Calculated properties

HBr adsorbed on Mo(110) with an I precoverage of 6.2 nm⁻², slab cell with a surface area of 1.12 nm²; rev-vdW-DF2; net Bader charge on the adsorbate -0.13 e; work function change on adsorption -0.04 eV; highest harmonic wavenumber of the adsorbate 1379 cm-1
cyclo[CH(SiI2)CHCHCHCH] adsorbed on Si-terminated ZrSi2(021) (axes c < a < b); rev-vdW-DF2 (remark: some starts fell apart, so it may be short-lived); net Bader charge on the adsorbate -1.22 e; work function change on adsorption (one adsorbate per 0.92 nm²) -0.53 eV; highest harmonic wavenumber of the adsorbate 3121 cm-1
CF₃C(O)O* on Cu(111); rev-vdW-DF2; net Bader charge on the adsorbate -0.68 e; work function change on adsorption (one adsorbate per 0.9 nm²) 0.64 eV; highest harmonic wavenumber of the adsorbate 1559 cm-1
SiF₄ adsorbed on clean cubic TaN(100) (distorted), adsorbed as the whole molecule, 0.65 per square nanometre; r2SCAN+rVV10 (remark: partly dissociated, with a bond stretched by over 18%; the thin slab distorts; the surface is metastable, as it has a lower form); net Bader charge on the adsorbate -1.11 e; work function change on adsorption 0.75 eV
CHCHCH(ads) on hex. MoSi₂(101̄1) (Si-term.); rev-vdW-DF2; net Bader charge on the adsorbate -1.72 e; work function change on adsorption (one adsorbate per 1.07 nm²) -0.39 eV; highest harmonic wavenumber of the adsorbate 3046 cm-1
GaCl₃ adsorbed on hydroxylated β-Ga₂O₃(010) with 5.8 terminal OH and 5.8 bridging OH per nm², adsorbed as the whole molecule, 0.73 per square nanometre; r2SCAN+rVV10; net Bader charge on the adsorbate -0.08 e; vacuum level shift on adsorption 0.64 eV
RuCp2 adsorbed on amorphous SiO2 with 2.1 OSiMe3 and 2.1 OH per nm², adsorbed as the whole molecule, 0.69 per square nanometre; r2SCAN+rVV10 (remark: distant slab atoms move, so it may depend on the cell's size; one small patch, and a learned potential made the glass; the surface is metastable, as it has a lower form); net Bader charge on the adsorbate 0.06 e; vacuum level shift on adsorption -0.46 eV
SiCl2 adsorbed on Rh(111) precovered with 15.9 Si per nm², 1.01 nm² cell; rev-vdW-DF2; net Bader charge on the adsorbate -0.04 e; work function change on adsorption 0.13 eV; highest harmonic wavenumber of the adsorbate 516 cm-1
CO₂ adsorbed on the Ru(0001) surface precovered with 5.9 × 10^14 CO/cm², slab cell with a surface area of 1.02 nm²; rev-vdW-DF2; net Bader charge on the adsorbate -0.84 e; work function change on adsorption 0.15 eV; highest harmonic wavenumber of the adsorbate 1323 cm-1
H₂ adsorbed on the hydroxylated (0001) surface of α-Al₂O₃, with 15.3 bridging OH groups per nm², adsorbed as the whole molecule, 0.73 per square nanometre; r2SCAN+rVV10; net Bader charge on the adsorbate -0.01 e; vacuum level shift on adsorption 0.03 eV
Ti(HN(CH3)2)(N(CH3)2)(NH2) adsorbed on N/Ti-terminated TiN(100); rev-vdW-DF2; net Bader charge on the adsorbate 0.10 e; work function change on adsorption (one adsorbate per 1.07 nm²) -0.98 eV; highest harmonic wavenumber of the adsorbate 3431 cm-1
WF₆/AlN(0001) with NH₂ and NH₃ on the top-layer Al atoms in a 3:1 ratio, adsorbed as the whole molecule, 1.00 per square nanometre; r2SCAN+rVV10 (remark: the gap nearly closes, so it's sensitive to the cell and method; the slab has an unscreened polarization field); net Bader charge on the adsorbate -0.08 e; vacuum level shift on adsorption 0.18 eV
AlMe2Cl adsorbed on bare IrO2(110), coverage 0.83 per nm², intact; r2SCAN+rVV10 (remark: the thin slab distorts; at best metastable, as a reacted form is lower in r2SCAN+rVV10); net Bader charge on the adsorbate 0.33 e; work function change on adsorption 0.11 eV
Al(CH3CH(CH3)O)(N(CH3)2) adsorbed on Al-terminated γ-TiAl(110); rev-vdW-DF2; net Bader charge on the adsorbate -0.81 e; work function change on adsorption (one adsorbate per 1.37 nm²) -0.88 eV; highest harmonic wavenumber of the adsorbate 3014 cm-1
SiCl adsorbed on Ni/Si-terminated NiSi(111) precovered with 3.5 Cl per nm², 1.16 nm² cell; rev-vdW-DF2; net Bader charge on the adsorbate 0.00 e; work function change on adsorption 0.00 eV; highest harmonic wavenumber of the adsorbate 557 cm-1
BH₃ on fluorinated monoclinic HfO₂(1̄11) with 18.3 F/nm², adsorbed as the whole molecule, 0.76 per square nanometre; r2SCAN+rVV10 (remark: the surface is metastable, as it has a lower form); net Bader charge on the adsorbate 0.10 e; vacuum level shift on adsorption 0.17 eV
EtOH adsorbed on Si(100)-(2×1), with one H on each dimer atom, coverage 0.85 per nm², intact; r2SCAN+rVV10; net Bader charge on the adsorbate -0.02 e; vacuum level shift on adsorption -0.38 eV
flake-C10 adsorbed on Ir(111), flake-C10: two fused rings of six bare carbon atoms; rev-vdW-DF2; net Bader charge on the adsorbate -1.39 e; work function change on adsorption (one adsorbate per 1.61 nm²) -0.18 eV; highest harmonic wavenumber of the adsorbate 1268 cm-1
CH₂C(CH)N adsorbate on CoSi₂(111), Si-terminated; rev-vdW-DF2; net Bader charge on the adsorbate -2.23 e; work function change on adsorption (one adsorbate per 1.12 nm²) -0.41 eV; highest harmonic wavenumber of the adsorbate 3059 cm-1